First-principles data

Formula & Space group & Case & Method & Remark & Result \\
\hline
CoMgGeO4 & Imma, #74 & neutral O vacancy (next to 1 Co, 1 Ge and 2 Mg), 28-atom cell & DFT (PBEsol) & - & mean outward shift of the defect site's first shell of neighbours -0.016 Å; largest shift of a host atom 0.184 Å \\
Na2Mg2SbP & Cm & - & HSE03 & - & theoretical band gap 0.8 eV \\
SnGe2SeTe2 & P3m1, #156 & neutral Sn vacancy, 24-atom cell, from the pure elements & DFT (PBE) & doubtful: it includes the strain energy of another functional's geometry & formation energy 0.3 eV \\
FeB-type TiSi & - & - & RPBE & - & density of states within about 0.4 eV of the Fermi level 0.423 states/eV per atom \\
SnGeSe4 & P-3m1, #164 & In dopant on a Sn site, 1 in 4 & vdW-DF & doubtful & density of states within about 0.4 eV of the Fermi level 0.334 states/eV per atom \\
ReMo2S5Se & Cm, #8 & free-standing 2D crystal, 2 layers & DFT-LDA & - & theoretical band gap 0.0 eV \\
1T-TiTe2 & P-3m1 & sheet, 2 layers & PBE+D3(BJ) & - & cleavage energy 0.7 J/m² \\
Si5C3 & P1, #1 & neutral C vacancy (site 3 of 3), 32-atom cell, C-rich & MACE-MPA-0 (machine-learned potential) & - & formation energy 1.3 eV \\